First-principles data

We ran DFT-r2SCAN on Na2PH (space group I4mm) and found that its density is 1.616 g/cm3, its mean NN distance is 1.970 angstrom, its a-axis lattice constant is 4.992 angstrom, its c-axis length is 6.429 angstrom and its P-site bond distance averaged over the first neighbor shell is 1.434 angstrom.
When Ge$_{3}$Ni$_{2}$Ru$_{2}$SiSr$_{2}$ (space group C2, #5) is calculated with DFT-r2SCAN, the density is 6.719 g/cm3, the mean NN distance is 2.525 angstrom, the a-axis lattice constant is 5.745 angstrom, the cell length b is 11.08 angstrom, the c-axis length is 5.750 angstrom and the lattice parameter β (conventional cell) is 90.15 deg.
When MoTa$_{3}$W$_{4}$ (space group P4/mmm, #123) is calculated with DFT-r2SCAN, the density is 17.26 g/cm3, the mean NN distance is 2.767 angstrom, the a-axis lattice constant is 3.203 angstrom, the c-axis length is 12.88 angstrom and the average distance from the Mo site to its 8 nearest neighbors is 2.745 angstrom.
We ran DFT-PBEsol on MnPt (space group Pmma, #51) and found that its density is 15.06 g/cm3, its mean NN distance is 2.642 angstrom, its a-axis lattice constant is 4.325 angstrom, its cell length b is 2.739 angstrom, its c-axis length is 4.656 angstrom and its average distance from the Pt site to its 12 nearest neighbors is 2.697 angstrom.